First-principles data

1. orthorhombic Sn₈As₆SeS (Immm): optPBE-vdW (remark: doubtful: it includes the strain energy of another functional's geometry) energy of mixing from Sn4As3S and Sn4As3Se in the Cmmm structure 0.853 meV/atom